When an As dangling bond (backed by one As, one Ga and one In) near the interface of Al2O3 on As-terminated In0.5Ga0.5As(001) (1.4 Å into the In0.5Ga0.5As from interface 2, the lower As-terminated (001) face of In0.5Ga0.5As against Al2O3, total charge 0, reaction: among the atoms of As-H + HF, a step that breaks As-H, As-H and Al-F and forms As-F and H-H) is calculated with HSE06 (remark: one path at one site in one model; a more direct path may be much lower; an end point may not be fully relaxed; more than one step, with one saddle converged; not checked against measurements), the energy of the transition state with respect to a lone neutral passivated site and a free HF molecule is 0.81 eV.

When one impact of a neutral 25 eV Ar atom on Mo(110) surface with θ_O = 0.5 ML in threefold hollow sites and (2×1) order (normal incidence, aimed at a point 0.1 Å from the middle of the widest gap between the top atoms, trajectory passing 1.57 Å from a Mo atom 0.1 Å below the top and 1.60 Å from a Mo atom 0.1 Å below the top, slab at 0 K, depth measured down from the host's highest atom, negative above it) is calculated with r2SCAN molecular dynamics (remark: one trajectory, not a mean), the instantaneous depth of the bombarding particle 1.2 fs into the trajectory is -3.84 Å, the instantaneous depth of the bombarding particle 7.1 fs into the trajectory is -3.19 Å, the instantaneous depth of the bombarding particle 13 fs into the trajectory is -2.54 Å, the instantaneous depth of the bombarding particle 19.1 fs into the trajectory is -1.89 Å, the instantaneous depth of the bombarding particle 25.4 fs into the trajectory is -1.25 Å and the instantaneous depth of the bombarding particle 31.5 fs into the trajectory is -0.74 Å.